Computed values

rev-vdW-DF2 with spin-orbit coupling gives an 8-layer stack of BN in Ab Bc Ca Ab Bc Ca Ab Bc stacking (sites lettered from the bottom, anions in capitals) (remark: not checked against measurements) a layer-resolved VBM weight (layer 6, numbered bottom to top) of 0.00 %, a layer-resolved VBM weight (layer 7, numbered bottom to top) of 0.00 %, a layer-resolved VBM weight (layer 8, numbered bottom to top) of 0.00 %, a conduction band minimum at M relative to the top vacuum level of -1.608 eV, a fraction of the CBM probability density in layer 1 from the bottom of 0.00 % and a fraction of the CBM probability density in layer 2 from the bottom of 0.00 %.
r²SCAN+rVV10 gives AbA/BcB/CaC/AbA/BcB/CaC/AbA-stacked 7-layer WSe₂ (sites lettered from the bottom, anions in capitals) (remark: not checked against measurements) a layer-resolved VBM weight (layer 6, numbered bottom to top) of 44 %, a layer-resolved VBM weight (layer 7, numbered bottom to top) of 16 %, a conduction band minimum at 0.56 of the way along Γ–K relative to the top vacuum level of -4.027 eV, a fraction of the CBM probability density in layer 1 from the bottom of 23 %, a fraction of the CBM probability density in layer 2 from the bottom of 38 % and a fraction of the CBM probability density in layer 3 from the bottom of 26 %.